r²SCAN+rVV10 run on fluorinated silicate glass (SiOF) containing 7 at.% F (Si36F8O68 cell), one NH3 molecule, migration bottleneck of one amorphous cell, 10 Si and 10 O in the ring, nearest atom of the unperturbed glass 1.72 Å from the centre, shortest contact N···Si = 2.00 Å, at the saddle point (remark: the glass is a bond-switching model) finished: q_Bader(molecule) = 0.06 e, max. bond length (molecule) = 1.026 angstrom, maximum displacement d_max of any glass atom = 0.76 angstrom, glass-network distortion energy ΔE_dist = 2.27 eV
rev-vdW-DF2//r²SCAN+rVV10 run on bare C54-phase TiSi2(001), reaction MoCp2H2 → MoH2(C5H5)* + C5H5* (MoCp2H2 = bis(cyclopentadienyl)dihydridomolybdenum), lateral cell area: 1.57 nm² (remark: r2SCAN+rVV10 missed its lab check on barriers; a higher saddle may lie on the way; other bonds change too; the slab has a lower form) finished: energy of the transition state with respect to the separated reactants = -1.00 eV
RPBE run on TaN (P-6m2), WC-type structure, in tension along [2-1-10], other stresses relaxed finished: true tensile stress at 15% strain = 51.2 GPa, true tensile stress at 17.5% strain = 54.9 GPa, true tensile stress at 20% strain = 57.5 GPa, true tensile stress at 22.5% strain = 58.8 GPa, true tensile stress at 25% strain = 59.1 GPa, true tensile stress at 27.5% strain = 58.8 GPa
HSE06 run on amorphous gallium-zinc oxide (1:1 Ga:Zn), O vacancy holding two H (charge +1; as H2; the missing O was bonded to 2 Ga and 2 Zn; nearest metals Ga at 1.9 Å, Zn at 2.4 Å, Zn at 3.0 Å, Zn at 3.0 Å and Ga at 3.1 Å) (remark: not checked against measurements; a learned potential made the glass) finished: relative energy E_rel (zero at the mean of the two neighboring charge states, positive for a never-stable form) = 1.51 eV
G0W0@r²SCAN + r²SCAN relaxation energies run on rutile titanium dioxide, Cu interstitial (remark: a lower state may be missing; less sure for a partly filled d or f shell; the host's gap is unsure; not converged with the cell's size; not checked against measurements) finished: (2+/+) double donor level above the valence band = 2.19 eV
HSE06 run on V_O in an a-SiO2 stack with W(110) electrodes on both sides and 1.8 excess O/nm², interface #2, 1.7 Å from the electrode's outermost atomic layer, first shell of 1 Si and 2 W, 8.8×10¹³/cm² (remark: one site in one model) finished: electron transfer to the electrode from the defect (QTAIM/Bader), number of electrons = 0.51
r²SCAN+rVV10 with HSE06 band edges run on gallium antimonide, Zr substitutional on Ga, at the chemical-potential limit giving the lowest formation energy, Δμ(Zr) = -1.74 eV, Δμ(Ga) = -0.29 eV (elemental references) (remark: an unsure finite-size correction; not checked against measurements) finished: formation energy at the VBM for charge state +1 = 2.35 eV, formation energy at the VBM for charge state 0 = 2.74 eV, formation energy at the VBM for charge state -1 = 3.45 eV, formation energy (EF = Eg/2) = 2.74 eV
r2SCAN run on oxygen interstitial defect in a-In-Zn-O, In/Zn = 1/2, at a site where it rests at charge 0 as a peroxide ion, with O bonded to Zn at 1.94 Å, In at 2.29 Å, In at 2.55 Å, and O bonded to Zn at 1.99 Å, In at 2.18 Å (remark: a learned potential made the glass; not checked against measurements, and a related check on crystals missed; the RPA puts such levels lower in energy; one site in one model) finished: (0/2-) transition level below the conduction band = 0.96 eV
PBEsol run on antipolar orthorhombic (Pbca) HfO2 with Cd on 6.25% of the cation sites and compensating vacancies on 3.12% of the O sites, stress-free, one quasi-random Hf30Cd2O62 cell (remark: not checked against measurements) finished: smallest pseudocubic lattice constant = 4.986 angstrom, intermediate edge length of the pseudocubic cell = 5.082 angstrom, pseudocubic long-axis length = 5.229 angstrom
harmonic transition-state theory on r²SCAN+rVV10//rev-vdW-DF2 run on reaction Me-amd* + O* → CH3NC(CH3)NCH2* + OH* on Rh(111), Me-amd: N,N'-dimethylacetamidinate (remark: the same calculation in rev-vdW-DF2 missed its lab check on barriers; the slab's lower magnetic state isn't used) finished: log10(kf/s⁻¹) at 200 °C, per site at unit coverages = 1.6, log10(kf/s⁻¹) at 300 °C, per site at unit coverages = 3.5, log10(kf/s⁻¹) at 400 °C, per site at unit coverages = 4.9, log10 of the reverse rate constant in s⁻¹ at 300 °C, per site at unit coverages = 1.6
harmonic transition-state theory on RPBE//rev-vdW-DF2 run on surface reaction BH2OH_ads → BH2_ads + OH_ads over Mo(321) finished: 200 °C forward rate constant, log10(k/s⁻¹) = 10.3, 300 °C forward rate constant, log10(k/s⁻¹) = 10.8, 400 °C forward rate constant, log10(k/s⁻¹) = 11.2, log10 of the reverse rate constant in s⁻¹ at 300 °C, per site at unit coverages = -0.3, log10 of the fraction of gas-phase collisions with the surface that lead to reaction at 300 °C = 0.0
LDA run on vacancy-compensated Al-doped Pca2₁ HfO2, Al on 6.25% of cation sites and vacancies on 1.56% of O sites, (001) layer under equibiaxial strain of -1%, one Hf30Al2O63 special quasi-random cell, domain-wall-free switching through Pbcm with oxygen displaced across the cation layers (remark: not checked against measurements) finished: ferroelectric switching barrier = 143.9 meV per formula unit, relative energy of the reversed state (initial state = 0, dopants not redistributed) = 13.6 meV per formula unit, c-axis spontaneous polarization, half the polarization change on switching = 70.5 μC/cm²
RPBE//r²SCAN+rVV10 run on bare NiAl(110) following fluorine adsorption, 17.3 × 10¹⁴ cm⁻² F added, removal of one surface atom as AlF3(g), lateral cell area of 0.92 nm² (remark: not checked against measurements; a rebuilt layer, which a real surface needn't reach; an upper bound) finished: removal energy at the easiest site found, with any ligands taken from the surface = 1.12 eV
r2SCAN run on amorphous In-Ga-Zn-O (In:Ga:Zn = 1:1:2), O atom (bonded to 3 In and 1 Zn; 2.93 Å from the defect) at interstitial H (charge -1; as H on metal; nearest metals Zn at 1.7 Å, Zn at 1.9 Å, In at 2.2 Å, Zn at 2.7 Å and Ga at 3.5 Å) (remark: such values missed their lab check; a learned potential made the glass; usually not the lowest form at this charge) finished: ¹⁷O quadrupolar coupling constant C_Q = 3.58 MHz, η (EFG) = 0.86
ωB97M-V//r²SCAN+rVV10 run on amorphous Al2O3 with 7.2 OH per nm², etch step *Al + *OH + HBr(g) → *Al-Br + H2O(g) (HBr turning OH into H2O), 1.11 nm² cell (remark: not checked against measurements; a better way to the gas may need less; one patch of a glass that a learned potential made; other bonds change too; the surface is metastable, as it has a lower form) finished: energy of the desorbed gaseous product relative to its adsorbed state = 0.48 eV
r2SCAN run on vacancy-compensated Ga-doped Pca2₁ ZrO2, Ga on 6.25% of cation sites and vacancies on 1.56% of O sites, (111) layer biaxially strained by +1%, one Zr30Ga2O63 quasirandom cell, no configurational averaging (remark: not checked against measurements) finished: lattice parameter a = 5.308 angstrom, b-axis length = 5.074 angstrom, cell length c = 5.099 angstrom